| Formula | Symmetry | System | Functional | Result |
|---|---|---|---|---|
| titanium vanadium silicide (Ti4VSi3) | I4/mcm | - | r²SCAN | shear modulus G 94 GPa; Young's modulus 236 GPa |
| bcc wolfram | - | - | r²SCAN | magnetization M 0.00 Bohr magnetons per atom |
| Co2SbSe (11-22) | P-6m2 | - | r2SCAN+rVV10 | γ_surf 0.96 J/m2 |
| Nb32ON40 | Cm | no spin | r²SCAN | volume per atom 11.2 Å^3/atom |
| Sm4RhCu3 | Pmm2 | - | r²SCAN | shear modulus G 19 GPa; Young's modulus 51 GPa |
| BaCaSn intermetallic | Pnma | - | r2SCAN+rVV10 | calculated density 4.37 g/cm3; ΔE vs. competing phases -58 meV/atom; cohesive energy (E_coh) 3.48 eV per atom |
| AlSiTe | R-3m | - | r²SCAN | calculated density 3.61 g/cm3; ΔE vs. competing phases 1 meV/atom; cohesive energy (E_coh) 3.82 eV per atom |
| rutile GeO2 | P42/mnm | (301) surface | r²SCAN | γ_surf 1.47 J/m2 |
| cadmium arsenide (CdAs4) | P4_12_12 | - | r2SCAN+rVV10 | B0 54 GPa |
| TbRh3Sn2 intermetallic | P-3m1 | - | r²SCAN | volume per atom 18.1 Å^3/atom |
| Li2Ge2O5 | Ccc2 | - | r²SCAN | B0 70 GPa |
| PdGe2Si21O48 (1 0 0) | C2 | - | r²SCAN | E_vac − E_VBM 6.94 eV |